{"formula": "pilsenite (Bi4Te3)", "sg": "#166", "xc": "r2SCAN+D4", "weighted surface energy of the Wulff shape [J/m²]": 0.31, "relative area of the most exposed facet family in the Wulff construction [%]": 45, "ECS flatness": 2.24, "crystal elongation from the Wulff construction": 1, "sphericity (Wulff construction)": 0.82, "formation energy of a 5 nm nanoparticle [eV per atom]": -0.102}
{"formula": "perovskite CaRhO3", "xc": "r2SCAN", "weighted surface energy of the Wulff shape [J/m²]": 1.06, "relative area of the most exposed facet family in the Wulff construction [%]": 42, "ECS flatness": 1.36, "crystal elongation from the Wulff construction": 1.22, "sphericity (Wulff construction)": 0.90, "formation energy of a 5 nm nanoparticle [eV per atom]": -1.778}
{"formula": "LiCuO2", "sg": "#63", "xc": "r2SCAN+U", "weighted surface energy of the Wulff shape [J/m²]": 0.58, "relative area of the most exposed facet family in the Wulff construction [%]": 57, "ECS flatness": 1.97, "crystal elongation from the Wulff construction": 2.1, "sphericity (Wulff construction)": 0.70, "formation energy of a 5 nm nanoparticle [eV per atom]": -1.180}
{"formula": "AsP3", "sg": "#11", "xc": "r2SCAN+rVV10", "weighted surface energy of the Wulff shape [J/m²]": 0.41, "relative area of the most exposed facet family in the Wulff construction [%]": 56, "ECS flatness": 3.16, "crystal elongation from the Wulff construction": 1.07, "sphericity (Wulff construction)": 0.72, "formation energy of a 5 nm nanoparticle [eV per atom]": 0.119}
{"formula": "cesium aluminate (CsAlO2)", "sg": "#15", "xc": "r2SCAN", "weighted surface energy of the Wulff shape [J/m²]": 0.27, "relative area of the most exposed facet family in the Wulff construction [%]": 49, "ECS flatness": 1.18, "crystal elongation from the Wulff construction": 5.36, "sphericity (Wulff construction)": 0.67, "formation energy of a 5 nm nanoparticle [eV per atom]": -2.579}
{"formula": "Li2B4N5H", "sg": "#62", "xc": "PBEsol", "weighted surface energy of the Wulff shape [J/m²]": 0.58, "relative area of the most exposed facet family in the Wulff construction [%]": 67, "ECS flatness": 2.74, "crystal elongation from the Wulff construction": 2.6, "sphericity (Wulff construction)": 0.62, "formation energy of a 5 nm nanoparticle [eV per atom]": -0.999}
{"formula": "YSc4SbAs4", "sg": "I4/m", "case": "face: (0 0 1)", "xc": "r2SCAN", "weighted surface energy of the Wulff shape [J/m²]": 0.64, "relative area of the most exposed facet family in the Wulff construction [%]": 62, "ECS flatness": 1.22, "crystal elongation from the Wulff construction": 1, "sphericity (Wulff construction)": 0.80, "formation energy of a 5 nm nanoparticle [eV per atom]": -1.352}
{"formula": "TlBa6Ru4NbO18", "sg": "#164", "case": "face: (0 0 1)", "xc": "r2SCAN+rVV10", "weighted surface energy of the Wulff shape [J/m²]": 0.52, "relative area of the most exposed facet family in the Wulff construction [%]": 65, "ECS flatness": 3.64, "crystal elongation from the Wulff construction": 1, "sphericity (Wulff construction)": 0.69, "formation energy of a 5 nm nanoparticle [eV per atom]": -2.191}